Computed values

NiRuGe4 (space group I4/mcm, tetragonal) by r2SCAN => 3d-projected electron count per Ni site in the occupied bands 8.9, centroid of the occupied Ni 3d PDOS (E_F = 0) -2.15 eV, 4d-projected electron count per Ru site in the occupied bands 7.5, centroid of the occupied Ru 4d PDOS (E_F = 0) -2.96 eV, 4s-projected electron count per Ge site in the occupied bands 1.4, centroid of the occupied Ge 4s PDOS (E_F = 0) -8.78 eV
Rb2PdSb2 (space group Cmcm, orthorhombic) by r2SCAN+rVV10 => 4p-projected electron count per Rb site in the occupied bands 6.0, occupied Rb 4p band centre relative to the VBM -11.84 eV, 4d-projected electron count per Pd site in the occupied bands 9.4, occupied Pd 4d band centre relative to the VBM -2.14 eV, 5s-projected electron count per Sb site in the occupied bands 1.7, occupied Sb 5s band centre relative to the VBM -8.57 eV
ScHfWO6 (space group P42nm) by r2SCAN+U => 3d-projected electron count per Sc site in the occupied bands 1.1, occupied Sc 3d band centre relative to the VBM -4.36 eV, 5d-projected electron count per Hf site in the occupied bands 1.6, occupied Hf 5d band centre relative to the VBM -4.87 eV, 5d-projected electron count per W site in the occupied bands 3.2, occupied W 5d band centre relative to the VBM -4.76 eV
NbNiGe2 (space group P4/nmm) by r2SCAN => 4p-projected electron count per Ge site in the occupied bands 2.8, centroid of the occupied Ge 4p PDOS (E_F = 0) -3.95 eV
Eu3GaP3 (space group Cmce, orthorhombic) by r2SCAN+rVV10 => 3p-projected electron count per P site in the occupied bands 3.8, centroid of the occupied P 3p PDOS (E_F = 0) -2.80 eV
BaIrCuGa2 (space group P4/mmm) by r2SCAN => 5p-projected electron count per Ba site in the occupied bands 5.9, centroid of the occupied Ba 5p PDOS (E_F = 0) -14.19 eV, 5d-projected electron count per Ir site in the occupied bands 8.1, centroid of the occupied Ir 5d PDOS (E_F = 0) -3.38 eV, 3d-projected electron count per Cu site in the occupied bands 9.8, centroid of the occupied Cu 3d PDOS (E_F = 0) -2.19 eV
Ti2Ni2Al (space group P42/mnm, tetragonal) by r2SCAN => 3d-projected electron count per Ti site in the occupied bands 2.9, centroid of the occupied Ti 3d PDOS (E_F = 0) -2.07 eV, 3d-projected electron count per Ni site in the occupied bands 8.8, centroid of the occupied Ni 3d PDOS (E_F = 0) -2.46 eV, 3p-projected electron count per Al site in the occupied bands 2.6, centroid of the occupied Al 3p PDOS (E_F = 0) -3.01 eV
Li3Mg2MoO6 (space group C2/m) by r2SCAN+U => 4d-projected electron count per Mo site in the occupied bands 3.5, occupied Mo 4d band centre relative to the VBM -4.92 eV, 2p-projected electron count per O site in the occupied bands 5.2, occupied O 2p band centre relative to the VBM -3.44 eV
NaY(PO4)F (space group C2/m) by r2SCAN => 4d-projected electron count per Y site in the occupied bands 1.1, occupied Y 4d band centre relative to the VBM -3.35 eV, 3p-projected electron count per P site in the occupied bands 1.0, occupied P 3p band centre relative to the VBM -4.73 eV, 2p-projected electron count per O site in the occupied bands 5.0, occupied O 2p band centre relative to the VBM -2.34 eV
Pt12ZnIn3 (space group P4/mmm, tetragonal) by r2SCAN => 5d-projected electron count per Pt site in the occupied bands 9.0, centroid of the occupied Pt 5d PDOS (E_F = 0) -3.17 eV, 3d-projected electron count per Zn site in the occupied bands 10, centroid of the occupied Zn 3d PDOS (E_F = 0) -7.03 eV, 5s-projected electron count per In site in the occupied bands 1.2, centroid of the occupied In 5s PDOS (E_F = 0) -6.44 eV
SnSb4Te7 (space group P21/m, monoclinic) by r2SCAN+rVV10 => 5s-projected electron count per Te site in the occupied bands 1.9, occupied Te 5s band centre relative to the VBM -11.21 eV, 5p-projected electron count per Te site in the occupied bands 4.3, occupied Te 5p band centre relative to the VBM -2.70 eV
EuZrS3 (space group Pnma, orthorhombic) by r2SCAN => 5d-projected electron count per Eu site in the occupied bands 1.4, 4f-projected electron count per Eu site in the occupied bands 6.9, centroid of the occupied Eu 4f PDOS (E_F = 0) -0.19 eV, 4d-projected electron count per Zr site in the occupied bands 2.6, 3p-projected electron count per S site in the occupied bands 4.6, centroid of the occupied S 3p PDOS (E_F = 0) -3.63 eV
Sr8AgZn2 (space group C2/m, monoclinic) by r2SCAN => 4d-projected electron count per Ag site in the occupied bands 9.9, centroid of the occupied Ag 4d PDOS (E_F = 0) -4.72 eV, 3d-projected electron count per Zn site in the occupied bands 10, centroid of the occupied Zn 3d PDOS (E_F = 0) -7.11 eV
Sr2Au4GaAl3 (space group P-4m2, tetragonal) by r2SCAN => 3p-projected electron count per Al site in the occupied bands 2.5, centroid of the occupied Al 3p PDOS (E_F = 0) -2.98 eV
Sr2PdAl6 (space group P-3m1) by r2SCAN => 4d-projected electron count per Pd site in the occupied bands 9.4, centroid of the occupied Pd 4d PDOS (E_F = 0) -3.50 eV, 3p-projected electron count per Al site in the occupied bands 2.3, centroid of the occupied Al 3p PDOS (E_F = 0) -2.87 eV
Y3NiSn7 (space group Amm2, orthorhombic) by r2SCAN => 5p-projected electron count per Sn site in the occupied bands 2.7, centroid of the occupied Sn 5p PDOS (E_F = 0) -3.14 eV
Hf6CuZn5 (space group Immm, orthorhombic) by r2SCAN => 5d-projected electron count per Hf site in the occupied bands 3.5, centroid of the occupied Hf 5d PDOS (E_F = 0) -1.90 eV, 3d-projected electron count per Cu site in the occupied bands 9.6, centroid of the occupied Cu 3d PDOS (E_F = 0) -3.17 eV, 3d-projected electron count per Zn site in the occupied bands 9.9, centroid of the occupied Zn 3d PDOS (E_F = 0) -7.34 eV
NbCo2P (space group Pnma) by r2SCAN => 4d-projected electron count per Nb site in the occupied bands 4.4, centroid of the occupied Nb 4d PDOS (E_F = 0) -3.18 eV, 3d-projected electron count per Co site in the occupied bands 7.9, centroid of the occupied Co 3d PDOS (E_F = 0) -2.35 eV, 3p-projected electron count per P site in the occupied bands 3.7, centroid of the occupied P 3p PDOS (E_F = 0) -5.95 eV
Eu2ZnP2 (space group Cmc21, orthorhombic) by r2SCAN => 5d-projected electron count per Eu site in the occupied bands 1.7, 4f-projected electron count per Eu site in the occupied bands 6.9, centroid of the occupied Eu 4f PDOS (E_F = 0) -0.38 eV, 3d-projected electron count per Zn site in the occupied bands 9.9, centroid of the occupied Zn 3d PDOS (E_F = 0) -8.15 eV, 3p-projected electron count per P site in the occupied bands 4.0
La2Y3Pd2 (space group C2/m, monoclinic) by r2SCAN => 5d-projected electron count per La site in the occupied bands 2.3, centroid of the occupied La 5d PDOS (E_F = 0) -1.19 eV, 4f-projected electron count per La site in the occupied bands 0.1, centroid of the occupied La 4f PDOS (E_F = 0) -1.07 eV, 4d-projected electron count per Y site in the occupied bands 1.9, centroid of the occupied Y 4d PDOS (E_F = 0) -1.54 eV
RbNaOs2O8 (space group C2/m, monoclinic) by r2SCAN => 4p-projected electron count per Rb site in the occupied bands 6.0, occupied Rb 4p band centre relative to the VBM -10.99 eV, 5d-projected electron count per Os site in the occupied bands 4.8, occupied Os 5d band centre relative to the VBM -7.53 eV, 2p-projected electron count per O site in the occupied bands 4.7, occupied O 2p band centre relative to the VBM -5.03 eV
Rb2ZrTe3 (space group P21/c, monoclinic) by r2SCAN+rVV10 => 4p-projected electron count per Rb site in the occupied bands 6.0, occupied Rb 4p band centre relative to the VBM -11.32 eV, 4d-projected electron count per Zr site in the occupied bands 2.8, 5s-projected electron count per Te site in the occupied bands 1.8, occupied Te 5s band centre relative to the VBM -10.09 eV, 5p-projected electron count per Te site in the occupied bands 4.8
InGa2Te4 (space group P-42m, tetragonal) by r2SCAN+rVV10 => 5s-projected electron count per Te site in the occupied bands 1.7, centroid of the occupied Te 5s PDOS (E_F = 0) -12.29 eV, 5p-projected electron count per Te site in the occupied bands 4.2, centroid of the occupied Te 5p PDOS (E_F = 0) -3.84 eV
Pd3InAl2 (space group P4/mmm, tetragonal) by r2SCAN => 3p-projected electron count per Al site in the occupied bands 2.1, centroid of the occupied Al 3p PDOS (E_F = 0) -4.29 eV
Nb12RuSn3 (space group Pmmm, orthorhombic) by r2SCAN => 4d-projected electron count per Nb site in the occupied bands 4.3, centroid of the occupied Nb 4d PDOS (E_F = 0) -2.00 eV, 4d-projected electron count per Ru site in the occupied bands 7.1, centroid of the occupied Ru 4d PDOS (E_F = 0) -2.73 eV, 5s-projected electron count per Sn site in the occupied bands 1.2, centroid of the occupied Sn 5s PDOS (E_F = 0) -8.51 eV
barium cobalt arsenate (BaCo2(AsO4)2) (space group R-3, rhombohedral) by r2SCAN+U => 4p-projected electron count per As site in the occupied bands 1.2, occupied As 4p band centre relative to the VBM -5.57 eV, 2p-projected electron count per O site in the occupied bands 5.1, occupied O 2p band centre relative to the VBM -3.39 eV
CoFeS4 (space group P21/c, monoclinic) by r2SCAN => 3d-projected electron count per Co site in the occupied bands 7.7, centroid of the occupied Co 3d PDOS (E_F = 0) -2.18 eV, 3d-projected electron count per Fe site in the occupied bands 6.9, centroid of the occupied Fe 3d PDOS (E_F = 0) -2.09 eV, 3p-projected electron count per S site in the occupied bands 4.3, centroid of the occupied S 3p PDOS (E_F = 0) -5.41 eV
RhSnF6 (space group P-1) by r2SCAN => 2p-projected electron count per F site in the occupied bands 5.6, occupied F 2p band centre relative to the VBM -5.25 eV
UOCl4 (space group I4/m, tetragonal) by r2SCAN+rVV10 => 6d-projected electron count per U site in the occupied bands 1.8, occupied U 6d band centre relative to the VBM -2.71 eV, 5f-projected electron count per U site in the occupied bands 2.5, occupied U 5f band centre relative to the VBM -1.60 eV, 2p-projected electron count per O site in the occupied bands 4.3, occupied O 2p band centre relative to the VBM -3.06 eV
LaFeSn3 (space group I4mm, tetragonal) by r2SCAN => 5d-projected electron count per La site in the occupied bands 2.2, centroid of the occupied La 5d PDOS (E_F = 0) -2.42 eV, 4f-projected electron count per La site in the occupied bands 0.2, centroid of the occupied La 4f PDOS (E_F = 0) -1.21 eV, 3d-projected electron count per Fe site in the occupied bands 6.9, centroid of the occupied Fe 3d PDOS (E_F = 0) -2.17 eV
LaCu2Au10 (space group Fmmm) by r2SCAN => 5d-projected electron count per La site in the occupied bands 2.1, centroid of the occupied La 5d PDOS (E_F = 0) -3.59 eV, 4f-projected electron count per La site in the occupied bands 0.2, centroid of the occupied La 4f PDOS (E_F = 0) -2.71 eV, 3d-projected electron count per Cu site in the occupied bands 9.8, centroid of the occupied Cu 3d PDOS (E_F = 0) -2.63 eV
CrW3O12 (space group P1, triclinic) by r2SCAN => 3d-projected electron count per Cr site in the occupied bands 3.8, occupied Cr 3d band centre relative to the VBM -4.14 eV, 5d-projected electron count per W site in the occupied bands 3.0, occupied W 5d band centre relative to the VBM -4.17 eV, 2p-projected electron count per O site in the occupied bands 4.7, occupied O 2p band centre relative to the VBM -2.60 eV